Simulation summary

| crystal | symmetry | functional | hole effective mass (harmonic mean over directions) [m0] |
|---|---|---|---|
| SnCdCs2Br5Cl | Amm2, No. 38 | DFT (PBEsol) | 0.218 |